Simulation summary

Task: estimate the DFT-r2SCAN result for SrAgAuZn2 (space group Imm2).
Answer: ρ × λ (worst axis) 18.6 ×10⁻¹⁶ Ω m²

Q: What does DFT-r2SCAN give for tetragonal BCaCuN (space group #129)?
A: The ρ × λ (worst axis) is 55.8 ×10⁻¹⁶ Ω m².

Task: estimate the DFT-r2SCAN result for tetragonal Ga<sub>3</sub>GeLa<sub>2</sub>Pt<sub>4</sub> (space group #115).
Answer: ρ × λ (worst axis) 40.4 ×10⁻¹⁶ Ω m²

Q: What does DFT-r2SCAN give for Ta2Fe7 (space group Fmmm)?
A: The ρ × λ (worst axis) is 29.9 ×10⁻¹⁶ Ω m² and the transport spin polarisation is 51 %.

Task: estimate the DFT-r2SCAN result for hexagonal Co<sub>2</sub>Ga<sub>3</sub>Y (space group #191).
Answer: ρ × λ (worst axis) 54.0 ×10⁻¹⁶ Ω m²

Task: estimate the DFT-r2SCAN result for Mg11In9Ga4 (space group Cmmm).
Answer: ρ × λ (worst axis) 16.7 ×10⁻¹⁶ Ω m²

Q: What does DFT-r2SCAN give for tetragonal Ir<sub>3</sub>Ni<sub>4</sub> (space group #139)?
A: The ρ × λ (worst axis) is 22.2 ×10⁻¹⁶ Ω m².

Task: estimate the r2SCAN+rVV10 result for Sn4As6P (space group Cc).
Answer: ρ × λ (worst axis) 152 ×10⁻¹⁶ Ω m²

Q: What does DFT-r2SCAN give for monoclinic FORu (space group #14)?
A: The ρ × λ (worst axis) is 83.5 ×10⁻¹⁶ Ω m².

Task: estimate the DFT-r2SCAN result for tetragonal AgLa<sub>2</sub>Sc (space group #99).
Answer: ρ × λ (worst axis) 120 ×10⁻¹⁶ Ω m²

Q: What does DFT-r2SCAN give for Sc4RuCu2Al (space group R-3m)?
A: The ρ × λ (worst axis) is 22.7 ×10⁻¹⁶ Ω m².

Q: What does DFT-r2SCAN give for Ti4In3 (space group P6/mmm)?
A: The ρ × λ (worst axis) is 28.7 ×10⁻¹⁶ Ω m².

Q: What does DFT-r2SCAN give for Y2Rh3Ir (space group R-3m)?
A: The ρ × λ (worst axis) is 18.8 ×10⁻¹⁶ Ω m².

Q: What does DFT-r2SCAN give for tetragonal AsGa<sub>2</sub>Y<sub>5</sub> (space group #140)?
A: The ρ × λ (worst axis) is 34.9 ×10⁻¹⁶ Ω m² and the transport spin polarisation is -3 %.

Q: What does DFT-r2SCAN give for Pd4CuAgAu2 (space group P4/mmm)?
A: The ρ × λ (worst axis) is 11.9 ×10⁻¹⁶ Ω m².

Task: estimate the DFT-r2SCAN result for hexagonal AlCeCu (space group #189).
Answer: ρ × λ (worst axis) 53.9 ×10⁻¹⁶ Ω m²

Q: What does DFT-r2SCAN give for rhombohedral AgNi<sub>8</sub>Y<sub>3</sub> (space group #160)?
A: The ρ × λ (worst axis) is 20.0 ×10⁻¹⁶ Ω m² and the transport spin polarisation is -9 %.

Q: What does DFT-r2SCAN give for tetragonal CrGa<sub>2</sub> (space group #123)?
A: The ρ × λ (worst axis) is 23.2 ×10⁻¹⁶ Ω m².

Task: estimate the DFT-r2SCAN result for tetragonal In<sub>4</sub>MnRh<sub>5</sub> (space group #123).
Answer: ρ × λ (worst axis) 30.9 ×10⁻¹⁶ Ω m² and transport spin polarisation 22 %

Task: estimate the DFT-r2SCAN result for tetragonal Al<sub>4</sub>HfRu<sub>5</sub> (space group #123).
Answer: ρ × λ (worst axis) 16.0 ×10⁻¹⁶ Ω m²

Q: What does DFT-r2SCAN give for orthorhombic FeNbPtRh (space group #47)?
A: The ρ × λ (worst axis) is 18.2 ×10⁻¹⁶ Ω m² and the transport spin polarisation is -53 %.

Task: estimate the DFT-r2SCAN result for tetragonal CrTi<sub>4</sub>Zn<sub>3</sub> (space group #123).
Answer: ρ × λ (worst axis) 231 ×10⁻¹⁶ Ω m²

Q: What does DFT-r2SCAN give for monoclinic As<sub>4</sub>Co<sub>4</sub>Hf<sub>2</sub>Zr (space group #6)?
A: The ρ × λ (worst axis) is 180 ×10⁻¹⁶ Ω m².

Q: What does DFT-r2SCAN give for orthorhombic Pd<sub>5</sub>PtSc<sub>6</sub> (space group #71)?
A: The ρ × λ (worst axis) is 11.1 ×10⁻¹⁶ Ω m².

Task: estimate the DFT-r2SCAN result for tetragonal As<sub>2</sub>CaY<sub>2</sub> (space group #127).
Answer: ρ × λ (worst axis) 134 ×10⁻¹⁶ Ω m²

Task: estimate the r2SCAN+rVV10 result for La6BiSe5 (space group C2/m).
Answer: ρ × λ (worst axis) 24.9 ×10⁻¹⁶ Ω m²

Q: What does DFT-r2SCAN give for tetragonal Au<sub>6</sub>Si<sub>2</sub>Y (space group #123)?
A: The ρ × λ (worst axis) is 15.1 ×10⁻¹⁶ Ω m².

Task: estimate the DFT-r2SCAN result for trigonal C<sub>2</sub>NbSn<sub>2</sub>Zr<sub>3</sub> (space group #156).
Answer: ρ × λ (worst axis) 29.2 ×10⁻¹⁶ Ω m²

Task: estimate the DFT-r2SCAN result for Pd12Cu6Sn (space group R-3).
Answer: ρ × λ (worst axis) 20.4 ×10⁻¹⁶ Ω m²

Task: estimate the DFT-r2SCAN result for monoclinic GaLa<sub>2</sub>Ni (space group #11).
Answer: ρ × λ (worst axis) 32.5 ×10⁻¹⁶ Ω m²

Q: What does DFT-r2SCAN give for monoclinic S<sub>8</sub>Ti<sub>5</sub> (space group #12)?
A: The ρ × λ (worst axis) is 97.0 ×10⁻¹⁶ Ω m².

Task: estimate the DFT-r2SCAN result for Ca2Ir2ZnAl (space group Ibam).
Answer: ρ × λ (worst axis) 63.3 ×10⁻¹⁶ Ω m²